DFT results

* chlorinated α-Al2O3(0001), with 5.1 terminal Cl and 5.1 bridging OH per nm², C atom (in C4H12NSi; bonded to 3 H and C; one of 2 alike) of the adsorbed product of the step O-H* + SiH2(NEt2)2 → O-SiH2(NEt2)* + HNEt2, coverage 0.73 per nm²: r2SCAN on r2SCAN+rVV10 geometries (remark: the product may have lower forms) Bader atomic charge q(C) in the electronic ground state 0.07 e, Bader charge of C with the core hole (hole charge included) -1.09 e, gain in QTAIM electron population of the adsorbate due to the core hole (exaggerates the charge transfer) 0.12, spread of initial-state C 1s binding-energy shifts over like sites (maximum minus minimum) 0.19 eV